At the DFT (PBEsol) level, tetragonal Ni2B (space group I4/mcm, tetragonal) shows a density of electronic states g(E) within roughly 0.4 eV on either side of the Fermi level of 0.650 states/eV per atom.
At the rev-vdW-DF2 level, tetragonal InBi (space group P4/nmm, tetragonal) shows a density of electronic states g(E) within roughly 0.4 eV on either side of the Fermi level of 0.385 states/eV per atom.
At the rev-vdW-DF2 level, neutral Vac_Se (next to 3 Nb) in trigonal NbWSe2Te2 (space group P3m1, trigonal) (24-atom cell) shows a density of electronic states g(E) within roughly 0.4 eV on either side of the Fermi level of 0.304 states/eV per atom.
At the rev-vdW-DF2 level, neutral Mo_Se (site 2 of 4) in trigonal TaMo3S4Se4 (space group P3m1, trigonal) (36-atom cell) shows a density of electronic states g(E) within roughly 0.4 eV on either side of the Fermi level of 0.319 states/eV per atom.
According to r2SCAN meta-GGA, neutral Si_Te in tetragonal Hf2GeSiTe2 (space group P-4m2, tetragonal) (24-atom cell) (remark: doubtful: it relaxed to a cell whose proportions differ from the given one's by over 8%) has a density of electronic states g(E) within roughly 0.4 eV on either side of the Fermi level of 0.226 states/eV per atom.
According to DFT (PBEsol), neutral Vac_Ti in orthorhombic ordered Hf0.5Ti0.5N (space group Pmmn, orthorhombic) (32-atom cell) has a density of electronic states g(E) within roughly 0.4 eV on either side of the Fermi level of 0.350 states/eV per atom.
At the rVV10 level, neutral Vac_Se in cubic CuSe2 (24-atom cell) shows a density of electronic states g(E) within roughly 0.4 eV on either side of the Fermi level of 0.569 states/eV per atom.
According to DFT (PBE), neutral Vac_Al (4-fold site) in tetragonal BaAl4 (space group I4/mmm, tetragonal) (25-atom cell) has a density of electronic states g(E) within roughly 0.4 eV on either side of the Fermi level of 0.327 states/eV per atom.
At the MS2 level, tetragonal SrAg2Ge2 (space group I4/mmm, tetragonal) shows a density of electronic states g(E) within roughly 0.4 eV on either side of the Fermi level of 0.321 states/eV per atom.
At the r2SCAN meta-GGA level, F_C in α-Ta2C (1 in 9) shows a density of electronic states g(E) within roughly 0.4 eV on either side of the Fermi level of 0.361 states/eV per atom.
According to MS2, cubic Li3Au (space group Fm-3m, cubic) has a density of electronic states g(E) within roughly 0.4 eV on either side of the Fermi level of 0.321 states/eV per atom.
According to LAK, tetragonal NbSiAs (space group P4/nmm, tetragonal) has a density of electronic states g(E) within roughly 0.4 eV on either side of the Fermi level of 0.204 states/eV per atom.
At the vdW-DF-C09 level, orthorhombic ordered AuBr0.5I0.5 (space group Amm2, orthorhombic) shows a density of electronic states g(E) within roughly 0.4 eV on either side of the Fermi level of 0.182 states/eV per atom.
At the DFT (PBE) level, neutral Vac_Si (next to 4 Co) in orthorhombic Co3NiSi8 (space group Pmmm, orthorhombic) (24-atom cell) shows a density of electronic states g(E) within roughly 0.4 eV on either side of the Fermi level of 0.353 states/eV per atom.
At the rev-vdW-DF2 level, Te substituting for S in TaWSSe3 (space group P3m1) (1 in 4) shows a density of electronic states g(E) within roughly 0.4 eV on either side of the Fermi level of 0.356 states/eV per atom.
According to DFT (PBEsol), HfTi3N4 (space group Pmmm) has a density of electronic states g(E) within roughly 0.4 eV on either side of the Fermi level of 0.389 states/eV per atom.
At the PBE+rVV10L level, Ru substituting for Fe in L12 Pt3Fe (space group Pm-3m) (25% Ru) (remark: not the ground state; doubtful) shows a density of electronic states g(E) within roughly 0.4 eV on either side of the Fermi level of 1.089 states/eV per atom, a degree of spin polarisation around EF of -19.46 %, a net spin magnetization integrated over the cell of 10.05 Bohr magnetons and a highest spin magnetic moment among all atomic sites of 3.184 Bohr magnetons.
At the DFT (PBEsol) level, neutral Pa_Ir (site 2 of 2) in tetragonal PaIr3 (space group P4/mmm, tetragonal) (under +2.4% of biaxial strain in the (001) plane, 32-atom cell) shows a density of electronic states g(E) within roughly 0.4 eV on either side of the Fermi level of 0.640 states/eV per atom.
According to DFT (PBEsol), orthorhombic RuNbO4 (space group Cmmm, orthorhombic) has a density of electronic states g(E) within roughly 0.4 eV on either side of the Fermi level of 0.653 states/eV per atom.
At the DFT (PBE) level, neutral Pt_Te in trigonal PtSeTe (space group P3m1, trigonal) (27-atom cell) shows a density of electronic states g(E) within roughly 0.4 eV on either side of the Fermi level of 0.309 states/eV per atom.
According to DFT (PBE), hexagonal TaGe2 (space group P6222, hexagonal) has a density of electronic states g(E) within roughly 0.4 eV on either side of the Fermi level of 0.337 states/eV per atom, a VRH shear modulus G of 105.7 GPa, a Hill Young's modulus EH of 256.8 GPa, a C11 of 273.9 GPa, a C12 of 77.53 GPa and a C13 of 68.32 GPa.
According to DFT (PBEsol), Hf2Zr2WC5 (space group R-3m) has a density of electronic states g(E) within roughly 0.4 eV on either side of the Fermi level of 0.233 states/eV per atom.
According to WC, cubic La4Pb3 (space group I-43d, cubic) has a density of electronic states g(E) within roughly 0.4 eV on either side of the Fermi level of 0.699 states/eV per atom.
At the DFT (PBEsol) level, orthorhombic TiTaSiGe (space group Pmm2, orthorhombic) shows a density of electronic states g(E) within roughly 0.4 eV on either side of the Fermi level of 0.512 states/eV per atom.